adsorbed Ti4 cluster on an α-cristobalite SiO₂(101) slab with areal densities of 2.4 nm⁻² for OSi(CH3)3 and 2.4 nm⁻² for OH, lowest form found, unreacted with the surface | r²SCAN+rVV10 (remark: this method missed its lab check; may include a change of the surface itself; an atom lies within the surface; a lower flat form between the capping groups may have been missed; a much lower form may have been missed; rests on an intact structure that is metastable against reacting with the surface; the flat form may be barely stable, or a saddle) | energy released per atom when isolated adatoms aggregate into the cluster (positive if exothermic) 1.63 eV | E_f/atom, referenced to the bulk metal 2.46 eV | E_b/n relative to isolated gas-phase atoms (positive = bound) 2.42 eV | energy required to break up into separate 2- and 2-atom clusters on the surface 1.72 eV
3-atom Nb cluster on CH₃-terminated Si(111), with one CH₃ per top-layer Si atom, lowest form found, unreacted with the surface | DFT (PBEsol) (remark: the same calculation in r2SCAN+rVV10 missed its lab check; an atom lies within the surface; includes the cost of raising sunken adatoms to the surface; rests on an intact structure that is metastable against reacting with the surface) | energy released per atom when isolated adatoms aggregate into the cluster (positive if exothermic) -0.49 eV | energy required to detach a single atom from the cluster onto the bare surface as an isolated adatom 1.13 eV